Simulation summary

Compound & Symmetry & Case & Theory & Mean nearest-neighbour distance [Å] & Height difference between the highest and lowest nuclei in the film [Å] & Minimum interatomic distance [Å] \\
\hline
As$_2$W & C2/m & (110) surface plane, 12.4 Å film & GGA-PBE & 2.553 & 11.54 & 2.463 \\
GaInS$_3$ & R3c & (11$\bar{2}$0) surface plane, 9.5 Å film & GGA-PBEsol & 2.341 & 9.421 & 2.238 \\